{"formula": "CuAgBiF8", "sg": "Cm", "case": "-2.25% uniaxial strain along [100]", "xc": "r²SCAN", "largest F–ligand distance in the first coordination shell [angstrom]": 2.288}
{"formula": "KBe2F5", "sg": "C2", "case": "+0.5% uniaxial strain along [001]", "xc": "HSE06", "largest F–ligand distance in the first coordination shell [angstrom]": 1.573, "average strain perpendicular to the loading direction [%]": -0.060}
{"formula": "C23H6F10O2S2", "sg": "P-1", "case": "at 1 GPa", "xc": "rVV10", "largest F–ligand distance in the first coordination shell [angstrom]": 1.357, "volume change [%]": -5.553}
{"formula": "C18H10F6", "sg": "P-1", "case": "at 4 GPa", "xc": "HSE06+D3", "largest F–ligand distance in the first coordination shell [angstrom]": 1.345, "volume change [%]": -16.83}
{"formula": "CCl3F3Si", "sg": "C2/m", "case": "at 2 GPa", "xc": "HSE06+D3", "largest F–ligand distance in the first coordination shell [angstrom]": 1.353}
{"formula": "CuO2F", "sg": "C2221", "case": "-1% biaxial strain in the (001) plane", "xc": "r2SCAN+D3(BJ)", "largest F–ligand distance in the first coordination shell [angstrom]": 1.898, "lattice strain Δd/d0 of the (001) planes [%]": 0.931}
{"formula": "C8H6F3NO", "sg": "P-1", "case": "at 4.5 GPa", "xc": "r2SCAN+D3(BJ)", "remark": "doubtful: two programs disagree under rVV10", "largest F–ligand distance in the first coordination shell [angstrom]": 1.355}
{"formula": "fluorotribromomethane", "sg": "Pnma", "case": "at 4.5 GPa", "xc": "r2SCAN+D3(BJ)", "largest F–ligand distance in the first coordination shell [angstrom]": 1.340, "volume change [%]": -20.23}
{"formula": "MgVF6", "sg": "C2/m", "case": "+2% biaxial strain in the (100) plane", "xc": "r²SCAN", "largest F–ligand distance in the first coordination shell [angstrom]": 1.984, "lattice strain Δd/d0 of the (100) planes [%]": -0.389}
{"formula": "α-CF4", "sg": "C2/c", "case": "at 8 GPa", "xc": "HSE06+D3", "largest F–ligand distance in the first coordination shell [angstrom]": 1.320, "volume change [%]": -27.98}
{"formula": "C10H6Ga2F4N4", "sg": "C2/m", "case": "-1.5% uniaxial strain along [001]", "xc": "r2SCAN+D3(BJ)", "largest F–ligand distance in the first coordination shell [angstrom]": 1.761}